Simulation summary

B3LYP run on tetragonal Cu7PdP8N16 [I-4] finished: magnetic moment = 0.00 μB per atom
DFT-r2SCAN run on monoclinic WSi31 [Cm] (remark: the magnetic order is undecided) finished: magnetic moment = 0.06 μB per atom
r2SCAN+rVV10 run on tetragonal Zr6C2N [P42/mnm] finished: magnetic moment = 0.00 μB per atom
DFT-r2SCAN run on monoclinic Ba8Mn8O21 [Pm] finished: magnetic moment = 0.00 μB per atom